First-principles data

Formula; Symmetry; System; Theory; Formation energy per atom [eV atom⁻¹]
ordered RbIBr₀.₅Cl₀.₅; P1̄, triclinic; 2/2 SL; PBEsol; -1.39
Ba2SnS4; P21/m; -; PBEsol; -1.48
Al7P2As3Sb2; R3m; -; r2SCAN; -0.51
WPd3In2; P4/mmm; -; SCAN+rVV10; -0.21
YCo₂NiB; P4/mmm, tetragonal; -; PBEsol; -0.38
CaTi₂O₅; C2, monoclinic; -; MACE-MPA-0 (machine-learned potential); -3.24
W3Mo; Ama2; -; r2SCAN; 0.10
Sr₂Ga₃Ge; Pmm2, orthorhombic; -; PET-OMat-S (machine-learned potential); -0.52
Mo₂Rh; Cmme, orthorhombic; -; HSE06; 0.01
W₃VN₄; Pm, monoclinic; -; PET-MAD-S 1.6 (machine-learned potential); -0.46
ordered Hg₀.₂₅Zn₀.₇₅S; P3m1, trigonal; -; PET-OMAD-S (machine-learned potential); -0.64
TiRhCuAl; F4̄3m, cubic; -; r2SCAN; -0.68
H₂Cd₂O₃; P3̄m1, trigonal; -; rVV10; -1.12
Sc3MnPb2; P-3m1; -; HSE06; -0.35
Sr₃Ti₂HfO₉; P3̄m1, trigonal; -; r2SCAN; -3.51
YCoIn₅; P4/mmm, tetragonal; -; MS1; -0.33